DFT results

Ca-Ge co-doped wurtzite GaN with 4.17% Ca and 4.17% Ge on the cation sites, no applied stress, one SQS realization with cell contents Ga₄₄Ca₂Ge₂N₄₈, uniformly poled (one domain) by r2SCAN+rVV10 => clamped-ion piezoelectric constant e33 -0.85 C/m², internal-strain part of the piezoelectric constant e33 1.66 C/m², clamped-ion elastic constant C33 445 GPa